According to CCSD(T)//ωB97X-D3(BJ), dissociative ionization of gaseous FeF(CO)₂ into Fe(CO)₂ + F⁺ + 2 e⁻ by electron impact (remark: not checked against measurements; a ground state's spin is unsure; spin-contaminated) has a thermochemical onset at 0 K of 22.22 eV.

At the r2SCAN level, interstitial Mo in GaN (total spin moment of 2 μB in the +4 charge state and 3 μB in the +3 charge state, with a metastable structure in the +4 charge state) (remark: one charge would lose its carrier to a band; such values missed their lab check) shows a full width at half maximum of the emission band at 0 K for electron capture at charge +4 of 0.43 eV.

At the PBEsol ΔSCF on r2SCAN+rVV10 geometries level, a Ga atom (bonded to 3 C, and to O of the surface) of intact adsorbed GaMe3 on Mo(110), with half a layer of O in threefold hollows (2×1) (coverage 0.89 per nm²) (remark: not checked against measurements; at best metastable, as a reacted form is lower) shows a core-level Ga 2p3/2 binding-energy shift (relative to Ga bonded to 3 C in gaseous GaMe3, after adding the adsorbate-free surface's work function) of -1.46 eV.

At the r2SCAN+rVV10 level, a wurtzite ZnO (0001) slab model (space group P63mc, 3 cation layers, no substrate) (2×2 in-plane supercell, A = 36 Å², 2 OH⁻ added to the positive termination and an equal number of H⁺ to the negative one) (remark: not checked against measurements) shows an average M–O_3c bond length on the negative polar face of 1.90 Å, an average partial charge (Bader) of O with cation coordination number 3 at the negative polar surface of -1.25 e, a mean bond distance to the cations for 3-coordinate OH on the negatively polarised face of 2.05 Å and a mean net charge from Bader analysis of OH with 3 cation neighbours on the polarisation's negative face of -0.65 e.

At the transition-state theory on r2SCAN+rVV10 (no better than guessing on published processes) level, the initial uptake of HfCl4 after the inhibitor 1-hexyne (100 Pa; a layer with a one-molecule gap in each cell wherever it stays) on W(110) (bare) against a-Si₃N₄ terminated by NH₂ at 4.3 per nm² and NH at 4.3 per nm² (10 Pa precursor partial pressure) (remark: this method missed its lab check on sticking probabilities; first steps on ideal surfaces, not a film's selectivity; one patch of a glass that a learned potential made; the limits are for a further step that takes 1 s or no time; the slab has a lower form; this approach missed its lab check on selectivity; uptake on Si3N4 may be too high; uptake on W(110) is rough) shows a lower bound on log10 of the ratio of uptake rates, W(110) to Si₃N₄, at 250 °C of -14.6, a lower bound on log10 of the ratio of uptake rates, W(110) to Si₃N₄, at 350 °C of -15.1, an upper bound for the uptake rate on W(110) relative to that on Si₃N₄, as log10, at 250 °C of -13.3 and an upper bound for the uptake rate on W(110) relative to that on Si₃N₄, as log10, at 350 °C of -11.9.

According to rev-vdW-DF2, AlH3F adsorbed on Al/Ir-terminated IrAl(110) has a total net Bader charge summed over the adsorbate atoms of 0.10 e, a Δφ on adsorption at 1.02 nm² per adsorbate of 0.00 eV and a highest unscaled harmonic adsorbate frequency ω_max of 1945 cm⁻¹.

At the r2SCAN level, an O atom (bonded to 1 In, 1 Ga and 1 Zn at 1.82 to 2.05 Å) in reduced-density amorphous InGaZnO₄ (ρ = 5.53 g cm⁻³) (defect-free, melt-quenched sample 4) (remark: such values missed their lab check; a learned potential made the glass) shows an oxygen-17 quadrupolar coupling C_Q of 3.97 MHz and an asymmetry parameter of the nuclear quadrupole interaction of 0.82.

According to rev-vdW-DF2, the reaction Ru(hfac)2(CO)2* → Ru(CF3C(O)CC(CF3)O)(hfac)(CO)2* + H* on Ru(0001) (hfac: hexafluoroacetylacetonate) (remark: this method missed its lab check) has a reaction barrier measured from the adsorbed reactant of 1.19 eV and a transition-state energy relative to the gas-phase reactant of -2.16 eV.

At the ωB97M-V/SMD//B3LYP-D4 level, the second intermediate in the aqueous cleavage of the Si-N bond of Si(NH2)3-N(SiH3)2 (a cluster model of silicon nitride) by water (3 further explicit waters, in pure water, associative path; at this point: adduct) shows a Wiberg index of the scissile Si–N bond to the leaving group of 0.42, an intrinsic atomic orbital (IAO) charge on the Si center of 1.72 e, an IAO charge on the leaving N of -1.13 e and a Si–O Wiberg index for the newly created bond of 0.68.

According to HSE06 ΔSCF on r2SCAN+rVV10 geometries, an O atom (bonded to C and Ti; one of 4 alike) of intact adsorbed Ti(OEt)4 on hydroxylated α-cristobalite SiO₂(101) (single silanols, 4.9 OH/nm²) (adsorption density 0.61 nm⁻²) (remark: not checked against measurements) has a core-level O 1s binding-energy shift (relative to O bonded to C and Ti in gaseous Ti(OEt)4) of 0.29 eV.

At the ωB97M-V without VV10//ωB97X-D3(BJ) level, gaseous MoF5Cl (name: chloropentafluoromolybdenum) (remark: not checked against measurements) shows a mean static electronic polarisability of 9.61 Å3.

According to HSE06 ΔSCF on r2SCAN geometries, interstitial Ni in monoclinic HfO₂ [P2₁/c] (charge 0, atom: Ni with 4 O at 1.87 to 2.31 Å and 5 Hf at 2.59 to 2.75 Å, part of the defect) (remark: such values missed their lab check, which had only other elements) has a ΔE_B(Ni 2p) relative to Ni_i (q = +2) of -5.31 eV.